{"formula": "Zn3P2S8", "sg": "P-4n2", "xc": "PET-OMat-S (machine-learned potential)", "heat of formation [eV/atom]": -0.5}
{"formula": "(11-20) wurtzite InSb surface", "sg": "P63mc", "case": "film thickness 4.5 Å", "xc": "DFT (LDA)", "mean distance to the closest neighbouring atom [angstrom]": 2.749, "slab thickness between the outermost nuclei [angstrom]": 2.887, "minimum interatomic distance [angstrom]": 2.749}
{"formula": "ZnGaInO4", "sg": "R3m", "case": "Ge_{Ga} center, site fraction 1/4", "xc": "DFT-r2SCAN", "unit-cell parameter a [angstrom]": 3.330, "c-axis length [angstrom]": 25.76, "⟨d⟩ from the doped site to its 5 NNs [angstrom]": 1.872, "ΔV_atom/V_atom [%]": 1.193}
{"formula": "(10-10) wurtzite ZnS surface", "sg": "P63mc", "case": "film thickness 13.3 Å", "measured": "ZnS (zincblende, F-43m): electron affinity = 3.9 eV", "xc": "DFT (LDA)", "electron affinity χ [eV]": 4.3}
{"formula": "(0 0 1) MoW2Si6 surface", "sg": "C222", "case": "film thickness 13.2 Å", "xc": "DFT-PBE", "surface formation energy [J m⁻²]": 2.0}
{"formula": "TiHfS2Se2", "sg": "Pm", "case": "free-standing 2D crystal, 1 ML", "xc": "WC", "remark": "doubtful", "work function Φ [eV]": 5.5}
{"formula": "(1 0 0) In2Te5 surface", "sg": "I4/m", "case": "film thickness 12.0 Å", "xc": "DFT-r2SCAN", "electron affinity χ [eV]": 4.4}
{"formula": "HfSiC2", "sg": "R3m", "case": "(11-20) surface, 9.9 Å film", "xc": "DFT-PBE", "electron affinity χ [eV]": 2.9}
{"formula": "CoBa2O4", "sg": "Pnma", "case": "V_{Ba}^0 center (9-fold site), periodic cell with 28 atoms", "xc": "DFT-PBEsol", "remark": "not the ground state", "net spin magnetic moment per cell [Bohr magnetons]": 14, "maximum spin magnetic moment on a single atom [Bohr magnetons]": 2.680}
{"formula": "SnGe2N4", "sg": "R3m", "case": "Ga_{Ge} center (4-fold site), site fraction 1/8", "xc": "DFT-PBEsol", "net spin magnetic moment per cell [Bohr magnetons]": 0.999, "maximum spin magnetic moment on a single atom [Bohr magnetons]": 0.076}
{"formula": "SnCs2BrClI4", "sg": "I4mm", "xc": "DFT-PBEsol", "highest zone-center phonon frequency of the computed cell [cm⁻¹]": 255.9, "ΔH_mix relative to Cs2SnBr2I4 (I4/mmm) and Cs2SnCl2I4 (I4/mmm) [meV/atom]": -0.048}
{"formula": "GaIn2Sb3", "sg": "P3m1", "case": "V_{Sb}^0 center (next to 4 In), 24-atom simulation cell, with respect to the elemental phases", "xc": "DFT-PBEsol", "formation energy E_f [eV]": 2.0}
{"formula": "Mg2K2SbAs", "sg": "Imma", "xc": "DFT-r2SCAN", "remark": "doubtful", "directionally averaged hole effective mass (harmonic mean) [mₑ]": 0.625}
{"formula": "cubic K2SiF6", "measured": "a = 8.184 Å (hieratite, X-ray powder diffraction), density = 2.668 g/cm³ (hieratite, observed)", "xc": "DFT-PBE", "unit-cell parameter a [angstrom]": 8.261, "calculated density [g cm⁻³]": 2.595, "mean distance to the closest neighbouring atom [angstrom]": 1.997, "minimum interatomic distance [angstrom]": 1.727}
{"formula": "ordered Hf0.5Zr0.5S2", "sg": "C2/m", "case": "free-standing 2D crystal, 1 ML", "xc": "PET-OMat-S+D3(BJ) (machine-learned potential)", "heat of formation [eV/atom]": -1.6}
{"formula": "KRb3Hg2O4", "sg": "Amm2", "xc": "PBE+U", "remark": "doubtful", "directionally averaged hole effective mass (harmonic mean) [mₑ]": 2.619}
{"formula": "rhombohedral Sb2Se3", "case": "free-standing 2D crystal, 2 layers thick", "xc": "PBE+D3(BJ)", "remark": "doubtful: the gap is so narrow that the bands may be inverted", "electron effective mass [mₑ]": 0.11}
{"formula": "(11-20) CuCo surface", "sg": "P-6m2", "case": "film thickness 6.2 Å", "xc": "DFT-PBE", "surface formation energy [J m⁻²]": 1.9}
{"formula": "Cu2SnS3", "sg": "Cc", "case": "(010) surface, 5.8 Å film", "xc": "PBE+D3(BJ)", "remark": "doubtful: the gap is so narrow that the bands may be crossed or inverted", "calculated VBM–CBM gap [eV]": 0.1}
{"formula": "Cu2Y4NaKS8", "sg": "Amm2", "xc": "DFT-PBE", "electron effective mass [mₑ]": 0.76}
{"formula": "LiAgSe", "sg": "P21", "case": "(100) surface, 12.3 Å film", "xc": "DFT-PBEsol", "surface formation energy [J m⁻²]": 0.4}
{"formula": "AlBPN", "sg": "I212121", "xc": "DFT-PBEsol", "calculated density [g cm⁻³]": 3.078, "mean distance to the closest neighbouring atom [angstrom]": 1.802, "unit-cell parameter a [angstrom]": 4.057, "lattice parameter b [angstrom]": 4.714, "c-axis length [angstrom]": 9.340, "average nearest-neighbor distance around N (CN = 4) [angstrom]": 1.762}
{"formula": "(11-20) AlV2C MAX phase surface", "sg": "P63/mmc", "case": "film thickness 5.8 Å", "xc": "DFT-PBEsol", "mean density of states in a window of roughly ±0.2 eV centred on EF [states/eV per atom]": 0.598}
{"formula": "brizziite (NaSbO3)", "case": "(10-11)-oriented surface, film thickness 9.0 Å", "xc": "DFT-PBE", "surface formation energy [J m⁻²]": 0.9}
{"formula": "tetrataenite (FeNi)", "case": "(1 1 0)-oriented surface, film thickness 10.7 Å", "xc": "DFT (LDA)", "magnetization M [μB/atom]": 1.7}
{"formula": "(0 1 0) Ge2SiN4 surface", "sg": "P21/m", "case": "film thickness 6.1 Å", "xc": "DFT (LDA)", "electron affinity χ [eV]": 5.0}
{"formula": "(1 0 0) t-HfO2 surface", "case": "film thickness 3.6 Å", "measured": "HfO2 (phase not stated): electron affinity = 2.7 eV", "xc": "PBE+rVV10L", "electron affinity χ [eV]": 2.4}
{"formula": "(0 1 0) Al6Co surface", "sg": "Immm", "case": "film thickness 3.8 Å", "xc": "DFT-PBE", "mean distance to the closest neighbouring atom [angstrom]": 2.482, "slab thickness between the outermost nuclei [angstrom]": 4.310, "minimum interatomic distance [angstrom]": 2.365}
{"formula": "BiKS2", "case": "slab model of the (11-20) surface, approx. thickness 10 Å, Rb instead of the outermost K", "xc": "DFT-PBEsol", "calculated VBM–CBM gap [eV]": 1.2}
{"formula": "La3FeO6", "sg": "R3", "xc": "DFT-PBEsol", "heat of formation [eV/atom]": -2.8}
{"formula": "sillimanite (Al2SiO5)", "sg": "Pnma", "case": "He_{i}^0 center, 32-atom simulation cell, with respect to the elemental phases", "xc": "DFT-PBEsol", "formation energy E_f [eV]": 0.9}
{"formula": "HfGeSi4N8", "sg": "I-4", "xc": "HSE06@PBE", "calculated VBM–CBM gap [eV]": 3.7}